Computed values

Compound	Space group	Method	Result
ScKSe4	P4/nbm, No. 125	r2SCAN+rVV10	energy separation ΔE to the next valence band 0.87 eV
SnGa2In3Ba5	P-6m2, No. 187	DFT-r2SCAN	bulk modulus B0 31 GPa
Nb14VGa	P4/mmm	DFT-r2SCAN	DOS(EF) 1.26 per eV per atom
Ti3V2Sb(PO4)6	R3	r2SCAN+U	bulk modulus B0 110 GPa
NiIrZn2	P4/mmm	DFT-r2SCAN	ρλ product along the least favorable axis 15.3 ×10⁻¹⁶ Ω m²
Sn2RhLa4	P21/m, No. 11	DFT-r2SCAN	La 5d PDOS at EF (states/eV/La atom) 0.49; La 4f PDOS at EF (states/eV/La atom) 0.054; Rh 4d PDOS at EF (states/eV/Rh atom) 0.15; Sn 5s PDOS at EF (states/eV/Sn atom) 0.009; Sn 5p PDOS at EF (states/eV/Sn atom) 0.17
KSr4(BO3)3	Ama2	DFT-r2SCAN	potassium 3p occupation number per atom 6.0; barycentre of the filled part of the K 3p band referenced to the valence band edge Ev -12.66 eV; boron 2p occupation number per atom 1.1; barycentre of the filled part of the B 2p band referenced to the valence band edge Ev -3.91 eV; oxygen 2p occupation number per atom 5.1; barycentre of the filled part of the O 2p band referenced to the valence band edge Ev -2.26 eV
ReP3	Pnma, No. 62	DFT-r2SCAN	C11 455 GPa; C12 46.2 GPa; C13 114 GPa; C22 289 GPa; C23 114 GPa; C33 382 GPa